First-principles data

HSE06 hybrid DFT run on W_Ga-H complex near the a-Al₂O₃/a-InGaZnO₄ interface, in the amorphous InGaZnO₄, 6.7 Å away from interface 1 (remark: one site in one model; includes a wider rearrangement of the stack; not checked against measurements) finished: E_bind of H (isolated-atom reference, positive = stable against loss of the atom), E_F at the amorphous InGaZnO₄ VBM = 5.28 eV, hydrogen binding energy (positive when bound, relative to the free atom) for a midgap Fermi level in amorphous InGaZnO₄ = 3.97 eV, binding energy of H relative to a free H atom (positive if bound), Fermi level at the CBM of amorphous InGaZnO₄ = 2.66 eV
HISS run on V_O + H near the interface of a-HfO₂ on a-InGaZnO₄, in the amorphous HfO₂, 0.0 Å away from interface 1 (remark: one site in one model; includes a wider rearrangement of the stack; a lower structure may be missing; the passivant doesn't stay bonded at the defect; its depth differs with its charge; not checked against measurements) finished: E_bind of H (isolated-atom reference, positive = stable against loss of the atom), E_F at the amorphous InGaZnO₄ VBM = 6.33 eV, hydrogen binding energy (positive when bound, relative to the free atom) for a midgap Fermi level in amorphous InGaZnO₄ = 4.55 eV
HSE06 hybrid DFT run on V_O + H near the interface of a-HfO₂ on a-InGaZn₄O₇, in the amorphous InGaZn₄O₇, 2.7 Å away from interface 1 (remark: one site in one model; includes a wider rearrangement of the stack; a lower structure may be missing; the passivant doesn't stay bonded at the defect; not checked against measurements) finished: E_bind of H (isolated-atom reference, positive = stable against loss of the atom), E_F at the amorphous InGaZn₄O₇ VBM = 5.16 eV, hydrogen binding energy (positive when bound, relative to the free atom) for a midgap Fermi level in amorphous InGaZn₄O₇ = 3.92 eV, binding energy of H relative to a free H atom (positive if bound), Fermi level at the CBM of amorphous InGaZn₄O₇ = 2.69 eV
HISS run on O dangling bond (backed by three Hf) with added H near the interface of amorphous HfO2 on monolayer MoS2, in the amorphous HfO₂, 2.0 Å away from interface 1 (remark: one site in one model; the carrier is trapped on other atoms nearby; a lower structure may be missing; not checked against measurements) finished: hydrogen binding energy (positive when bound, relative to the free atom) for a charge-conserving reaction at q = 0 = 4.68 eV, binding energy (positive if bound) relative to a free H atom (Fermi level at the VBM of monolayer MoS2) = 4.68 eV